crystal & space group & method & net spin moment [μB/atom] \\
\hline
Fe5Ga2Si & I4/mmm & DFT-r2SCAN & 0.00 \\